Relaxed structures from a DFT study of these cases:
- a Si dangling bond (backed by two Si and one O) with added O near the interface of Al2O3 on Si(001)
- a Si dangling bond (backed by two Si and one O) near the interface of Al2O3 on Si(001)

They can include metastable forms and reference structures, such as a clean host or a free molecule. Learned potentials proposed many of the starting structures, and made any amorphous part.

A periodic cell (Al54H3O94Si104, charge -1), relaxed in r2SCAN:
255
Lattice="10.8885 0 0 0 10.8885 0 0.0498 0.3116 31.9149" pbc="T T T"
O 1.524 4.163 0.133
O 3.921 6.945 0.166
Si 5.987 10.376 0.445
Si 8.35 2.528 0.516
Si 0.294 5.196 0.577
Si 5.084 5.853 0.563
Si 7.714 8.7 0.646
Si 10.697 0.415 0.654
Si 2.681 3.105 0.705
Si 2.805 7.974 0.792
Si 6.845 1.274 1.817
Si 4.165 9.595 1.821
Si 9.535 4.101 1.859
Si 6.768 6.928 1.852
Si 9.504 9.633 1.85
Si 1.426 1.511 1.951
Si 4.13 4.276 2.052
Si 1.333 6.739 2.055
Si 2.806 0.076 3.197
Si 5.523 2.758 3.176
Si 8.178 5.531 3.16
Si 10.877 8.246 3.222
Si 8.197 0.07 3.318
Si 10.875 2.797 3.314
Si 5.432 8.242 3.294
Si 2.724 5.501 3.456
Si 4.128 1.449 4.587
Si 6.851 4.149 4.559
Si 9.508 6.892 4.588
Si 1.4 9.612 4.559
Si 9.546 1.436 4.673
Si 1.344 4.123 4.716
Si 4.1 6.913 4.7
Si 6.817 9.584 4.652
Si 0.049 0.065 5.966
Si 5.465 0.093 5.986
Si 2.749 2.761 6
Si 8.186 2.826 5.989
Si 5.487 5.505 5.961
Si 10.879 5.549 5.993
Si 8.174 8.226 6
Si 2.725 8.28 5.998
Si 4.108 4.164 7.321
Si 9.562 9.608 7.325
Si 1.386 1.414 7.366
Si 6.825 1.461 7.353
Si 9.537 4.182 7.362
Si 1.371 6.908 7.352
Si 6.821 6.862 7.36
Si 4.092 9.626 7.357
Si 8.21 0.09 8.692
Si 0.015 2.802 8.704
Si 5.457 2.829 8.701
Si 2.755 5.532 8.685
Si 8.188 5.532 8.733
Si 5.456 8.247 8.703
Si 0.019 8.272 8.709
Si 2.735 10.959 8.737
Si 4.099 1.46 10.048
Si 1.382 4.178 10.042
Si 6.842 9.615 10.047
Si 9.544 1.449 10.098
Si 6.822 4.173 10.082
Si 4.107 6.882 10.079
Si 9.545 6.93 10.066
Si 1.363 9.612 10.108
Si 5.5 0.128 11.377
Si 2.724 2.8 11.398
Si 0.026 5.564 11.384
Si 2.733 8.235 11.437
Si 8.188 8.273 11.449
Si 8.154 2.804 11.455
Si 5.511 5.56 11.456
Si 10.893 10.976 11.488
Si 4.135 4.129 12.71
Si 9.518 4.244 12.723
Si 4.156 9.639 12.684
Si 1.38 1.474 12.82
Si 1.356 6.881 12.805
Si 6.807 1.431 12.854
Si 6.879 6.922 12.867
Si 9.493 9.635 12.868
Si 2.8 5.472 14.031
Si 10.822 2.898 14.075
Si 5.506 8.383 14.118
Si 2.83 10.949 14.073
Si 5.423 2.813 14.179
Si 8.252 5.532 14.242
Si 10.851 8.233 14.183
Si 8.128 10.992 14.301
Si 4.124 6.938 15.275
Si 1.417 4.15 15.389
Si 1.401 9.643 15.381
Si 9.475 1.622 15.543
Si 6.8 4.155 15.539
Si 4.073 1.429 15.577
Si 9.571 6.907 15.707
Si 6.737 9.646 15.746
Si 0.429 0.567 16.449
Si 2.137 2.245 16.6
Si 2.647 8.115 16.624
Si 5.663 5.863 16.652
Si 0.496 5.776 16.777
Si 5.568 0.406 17.126
Si 7.928 2.708 17.057
Si 7.946 8.065 17.057
O 1.553 6.99 17.175
O 6.839 6.848 17.302
O 6.941 1.365 17.531
H 4.864 5.313 17.763
O 3.577 8.722 17.782
H 0.104 0.262 17.868
O 0.408 5.018 18.223
O 2.213 2.337 18.258
O 8.491 8.732 18.419
O 8.261 3.363 18.47
O 5.164 0.366 18.759
Al 1.62 0.857 19.325
Al 1.07 3.631 19.268
O 1.529 10.033 19.282
Al 7.007 0.889 19.443
Al 3.748 8.283 19.446
O 5.458 7.664 19.527
O 8.769 0.618 19.616
O 2.517 4.682 19.569
O 0.333 2.056 19.668
O 5.428 4.729 19.822
Al 1.179 6.058 19.763
O 7.93 5.645 19.861
Al 6.264 6.198 19.984
O 2.265 7.485 19.997
Al 8.639 9.637 19.956
O 10.707 7.213 20.103
Al 7.629 3.803 20.156
O 6.574 2.318 20.32
O 6.896 10.164 20.337
Al 0.873 8.796 20.369
Al 4.425 11.08 20.454
O 2.888 1.048 20.551
Al 9.828 1.613 20.635
Al 3.913 4.45 20.573
O 0.315 4.686 20.599
Al 9.133 6.653 20.721
O 4.289 9.381 20.731
O 10.187 9.648 20.788
Al 6.038 8.678 21.005
O 8.104 8.128 21.111
O 9.072 3.148 21.152
O 4.14 3.054 21.619
O 6.072 6.727 21.721
O 5.232 0.749 21.933
O 10.646 0.953 22.033
O 6.945 4.098 22.043
O 3.409 5.529 21.985
Al 2.829 1.924 22.097
Al 5.854 2.531 22.077
O 1.378 9.239 22.118
Al 10.471 4.458 22.171
O 9.104 5.696 22.235
O 1.541 3.135 22.39
Al 10.623 10.06 22.52
Al 4.646 6.522 22.726
O 6.25 9.159 22.772
O 7.381 1.698 22.893
Al 8.215 8.48 22.928
Al 6.683 10.956 22.896
Al 8.34 3.146 22.972
Al 2.204 4.663 22.991
O 0.748 5.631 23.077
Al 7.246 5.593 23.109
O 8.408 10.279 23.146
O 10.007 8.322 23.183
O 3.98 8.017 23.262
O 2.194 0.887 23.356
O 10.08 3.183 23.442
Al 2.43 8.835 23.43
Al 0.443 1.815 23.529
O 5.339 2.777 23.942
O 5.517 5.605 23.913
Al 0.044 7.029 23.965
O 7.667 7.148 23.957
O 7.965 4.37 24.323
Al 4.994 9.212 24.302
O 10.733 10.869 24.251
O 3.063 4.119 24.396
O 5.754 10.868 24.502
O 1.47 7.91 24.594
Al 4.812 4.258 24.705
O 3.213 9.778 24.782
Al 9.09 10.597 24.786
Al 2.19 0.517 25.147
Al 5.118 1.485 25.091
O 1.071 2.112 25.28
O 10.248 6.192 25.355
O 8.397 9.159 25.545
Al 8.894 5.067 25.622
Al 7.388 7.687 25.649
O 5.694 8.27 25.632
O 3.492 1.63 25.674
Al 2.344 3.219 25.855
O 8.484 0.731 26.103
Al 2.067 8.524 26.212
O 4.612 4.535 26.446
O 1.883 5.067 26.37
O 5.882 2.172 26.536
O 7.796 6.142 26.498
O 1.502 10.322 26.519
O 9.928 4.213 26.8
O 3.492 7.499 26.791
Al 0.35 5.783 26.858
Al 3.4 5.754 27.024
O 0.805 7.575 27.146
Al 7.332 1.491 27.167
Al 8.078 9.859 27.22
Al 5.2 8.16 27.425
O 2.825 3.127 27.624
O 7.267 8.336 27.601
Al 4.694 2.986 27.674
O 9.761 9.76 27.723
Al 0.339 10.765 27.785
Al 9.772 2.967 28.008
O 6.966 10.966 28.116
O 8.05 2.678 28.2
Al 7.676 6.683 28.227
Al 10.644 8.323 28.331
O 4.668 9.524 28.287
O 10.736 1.473 28.385
O 5.741 6.676 28.377
O 0.591 5.252 28.61
O 9.511 7.079 28.727
Al 1.996 4.184 28.831
O 3.342 5.387 28.833
O 4.6 1.609 28.866
O 5.682 3.935 28.886
O 0.868 9.555 29.042
Al 5.36 10.861 29.093
O 8.105 5.268 29.274
Al 5.018 5.486 29.428
Al 7.327 3.714 29.498
Al 9.938 5.457 29.619
O 10.04 3.529 29.684
O 1.753 2.746 29.895
Al 3.341 1.799 30.131
Al 0.109 2.095 30.158
O 3.066 11.031 30.326
Al 1.692 10.086 30.479
O 5.865 10.91 30.78
O 0.46 0.458 31.019
O 7.572 3.197 31.117
O 5.561 5.563 31.055
O 10.491 6.033 31.17
H 8.18 8.604 31.183
O 3.73 2.779 31.52
O 1.825 8.818 31.594
O 9.769 1.941 31.887

A periodic cell (Al54H3O94Si104, charge -1), relaxed in HSE06:
255
Lattice="10.8885 0 0 0 10.8885 0 0.0498 0.3116 31.9149" pbc="T T T"
O 1.477 4.129 0.13
O 3.992 6.997 0.196
Si 8.325 2.557 0.54
Si 2.606 2.954 0.5
Si 0.275 5.191 0.545
Si 5.981 10.355 0.485
Si 5.116 5.859 0.55
Si 10.67 0.458 0.687
Si 7.718 8.702 0.668
Si 2.97 8.119 0.794
Si 6.852 1.268 1.826
Si 9.547 4.113 1.877
Si 4.104 4.169 1.86
Si 1.361 6.828 1.894
Si 6.789 6.923 1.873
Si 9.495 9.652 1.863
Si 1.42 1.512 1.97
Si 4.268 9.616 1.981
Si 5.51 2.764 3.132
Si 2.812 0.094 3.232
Si 8.198 5.538 3.175
Si 0.015 8.255 3.181
Si 8.203 0.078 3.332
Si 10.888 2.812 3.325
Si 2.74 5.495 3.277
Si 5.511 8.221 3.372
Si 6.846 4.147 4.534
Si 4.144 1.475 4.588
Si 4.097 6.859 4.644
Si 9.542 6.909 4.573
Si 1.409 9.606 4.553
Si 9.559 1.442 4.673
Si 1.38 4.176 4.655
Si 6.866 9.594 4.696
Si 5.493 5.498 5.942
Si 0.065 0.068 5.959
Si 5.481 0.108 5.983
Si 2.765 2.806 5.971
Si 8.188 2.831 5.972
Si 0.023 5.565 5.969
Si 8.227 8.236 6.013
Si 2.744 8.252 5.959
Si 1.406 1.438 7.333
Si 4.127 4.172 7.319
Si 9.556 4.192 7.33
Si 1.392 6.914 7.343
Si 6.838 6.867 7.333
Si 4.106 9.617 7.324
Si 9.597 9.619 7.337
Si 6.841 1.469 7.35
Si 8.231 0.101 8.686
Si 0.031 2.813 8.679
Si 5.474 2.837 8.696
Si 2.777 5.542 8.677
Si 8.208 5.54 8.707
Si 0.051 8.281 8.708
Si 5.479 8.255 8.679
Si 2.754 10.967 8.7
Si 4.116 1.46 10.028
Si 1.4 4.184 10.023
Si 9.564 6.936 10.046
Si 6.862 9.621 10.03
Si 9.567 1.464 10.083
Si 6.844 4.185 10.064
Si 4.131 6.896 10.063
Si 1.392 9.63 10.093
Si 5.522 0.135 11.358
Si 2.743 2.804 11.379
Si 8.176 2.818 11.437
Si 0.047 5.572 11.363
Si 5.534 5.573 11.438
Si 2.761 8.252 11.42
Si 8.209 8.28 11.431
Si 0.029 10.99 11.471
Si 4.156 4.139 12.687
Si 9.54 4.255 12.702
Si 4.182 9.65 12.672
Si 6.826 1.447 12.832
Si 1.401 1.485 12.809
Si 1.38 6.893 12.78
Si 9.516 9.647 12.846
Si 6.901 6.932 12.852
Si 2.821 5.483 14.009
Si 10.839 2.909 14.056
Si 5.53 8.392 14.104
Si 2.859 10.964 14.058
Si 5.446 2.831 14.161
Si 8.278 5.543 14.22
Si 10.877 8.245 14.157
Si 8.148 11.005 14.272
Si 4.152 6.938 15.26
Si 1.432 4.163 15.366
Si 1.436 9.647 15.355
Si 9.493 1.629 15.52
Si 6.833 4.167 15.523
Si 4.094 1.451 15.56
Si 9.595 6.922 15.679
Si 6.761 9.666 15.721
Si 0.459 0.577 16.406
Si 2.148 2.26 16.576
Si 5.703 5.878 16.639
Si 2.671 8.113 16.607
Si 0.512 5.786 16.757
Si 7.951 2.711 17.047
Si 7.977 8.089 17.027
Si 5.59 0.425 17.104
O 1.566 6.998 17.133
O 6.863 6.888 17.263
O 6.964 1.37 17.514
H 0.14 0.277 17.829
H 4.936 5.319 17.767
O 3.581 8.697 17.788
O 2.179 2.345 18.235
O 0.425 5.036 18.207
O 8.523 8.747 18.389
O 8.282 3.352 18.464
O 5.175 0.387 18.732
Al 1.61 0.856 19.311
Al 1.044 3.63 19.262
O 1.499 10.036 19.283
Al 7.014 0.89 19.429
Al 3.733 8.265 19.452
O 8.772 0.614 19.622
O 2.476 4.672 19.617
O 5.438 7.624 19.583
O 0.332 2.049 19.681
O 5.364 4.73 19.834
Al 1.149 6.049 19.774
O 7.905 5.617 19.873
Al 8.639 9.63 19.936
Al 6.239 6.159 20.048
O 2.241 7.478 19.996
O 10.686 7.209 20.112
Al 7.653 3.778 20.155
O 6.577 2.318 20.308
O 6.899 10.151 20.286
Al 4.429 0.208 20.425
Al 0.855 8.793 20.366
O 2.882 1.048 20.538
Al 9.832 1.595 20.648
Al 3.875 4.44 20.609
O 0.25 4.676 20.575
Al 9.115 6.633 20.726
O 4.287 9.399 20.694
O 10.171 9.643 20.797
Al 6.031 8.703 20.981
O 8.083 8.115 21.096
O 9.065 3.123 21.168
O 4.121 3.032 21.627
O 6.084 6.664 21.779
O 5.248 0.74 21.903
O 6.929 4.079 22.048
O 3.399 5.502 22.041
O 10.641 0.944 22.052
Al 2.801 1.915 22.091
Al 5.843 2.52 22.069
O 1.366 9.229 22.114
Al 10.457 4.439 22.168
O 9.089 5.681 22.24
O 1.53 3.14 22.402
Al 10.623 10.052 22.522
O 6.24 9.161 22.744
Al 4.642 6.5 22.762
O 7.35 1.701 22.915
Al 8.199 8.474 22.913
Al 6.675 10.955 22.912
Al 8.326 3.139 22.978
Al 2.178 4.652 23.035
O 0.729 5.623 23.053
Al 7.218 5.585 23.11
O 3.971 8.01 23.241
O 9.991 8.314 23.177
O 8.392 10.266 23.181
O 2.179 0.914 23.38
Al 2.412 8.808 23.422
O 10.071 3.169 23.45
Al 0.441 1.806 23.557
O 5.258 2.761 23.947
Al 10.908 7.011 23.945
O 5.485 5.584 23.967
O 7.646 7.149 23.95
O 7.946 4.361 24.317
Al 4.96 9.212 24.277
O 10.759 10.846 24.256
O 2.977 4.169 24.504
O 5.708 10.86 24.48
O 1.46 7.87 24.574
Al 4.753 4.234 24.725
O 3.184 9.778 24.738
Al 9.125 10.545 24.811
Al 5.073 1.462 25.09
Al 2.139 0.468 25.174
O 1.066 2.088 25.339
O 10.264 6.13 25.326
Al 8.872 5.059 25.609
Al 7.37 7.7 25.64
O 5.672 8.288 25.612
O 8.459 9.103 25.573
O 3.459 1.598 25.72
Al 2.379 3.13 25.954
O 8.442 0.679 26.073
Al 2.002 8.489 26.212
O 5.876 2.111 26.522
O 4.555 4.442 26.482
O 7.782 6.15 26.47
O 1.514 10.249 26.564
O 1.873 4.889 26.689
O 9.898 4.206 26.794
O 3.455 7.482 26.756
Al 0.283 5.755 26.877
Al 3.458 5.757 27.08
O 0.744 7.53 27.1
Al 7.331 1.444 27.151
Al 8.163 9.847 27.241
Al 5.186 8.178 27.403
O 7.226 8.353 27.579
Al 4.784 2.921 27.727
O 9.849 9.816 27.71
O 2.92 2.991 27.853
Al 9.692 2.959 27.997
Al 0.569 10.781 28.032
O 7.962 2.708 28.134
Al 7.619 6.693 28.191
O 7.043 10.946 28.166
O 5.673 6.636 28.271
Al 10.563 8.292 28.279
O 4.69 9.497 28.346
O 10.566 1.465 28.437
O 0.441 5.37 28.645
Al 1.883 4.348 28.705
O 9.387 7.104 28.696
O 4.619 1.487 28.855
O 5.678 3.903 28.933
O 3.329 5.421 28.857
O 2.078 0.444 29.127
Al 5.462 10.823 29.097
O 0.717 9.283 29.236
O 7.985 5.324 29.291
Al 5.023 5.476 29.416
Al 2.963 1.925 29.5
Al 7.358 3.71 29.521
Al 9.81 5.502 29.627
O 9.795 3.575 29.672
O 1.444 3.004 29.766
Al 10.836 2.165 30.152
Al 1.603 10.201 30.365
O 5.716 10.792 30.834
O 5.585 5.632 31.021
O 0.46 0.528 31.078
O 3.354 2.444 31.212
O 7.506 3.21 31.164
O 10.401 6.024 31.183
H 8.188 8.614 31.208
O 2.402 9.342 31.55
O 9.74 1.977 31.889
